HSE12s gives tetragonal Sc2ZnAl2(100) (space group P4/mbm) (6.5 Å thick film) a theoretical band gap of 0.00 eV. HSE06+D3(BJ) predicts that neutral Sn_S (next to 1 Pt and 2 Sn) in rhombohedral Sn3PtS8 (space group R-3m) (24-atom supercell, referenced to the pure elements) (remark: doubtful: it includes the strain energy of another functional's geometry) has a defect formation energy of 1.48 eV. r²SCAN gives Al_Ga in tetragonal Ag2GaGeTe4 (space group I-4) (site fraction 1/4) a substitution energy of -0.39 eV. r²SCAN gives a neutral Pt vacancy in MoCo4Pt (space group F-43m) (24-atom cell) (remark: doubtful) a density of states within about 0.4 eV of the Fermi level of 1.008 states/eV per atom, a spin polarisation near the Fermi level of -42.15 %, a net spin moment of the cell of 23.98 μB and a largest spin moment on one atom of 1.799 μB.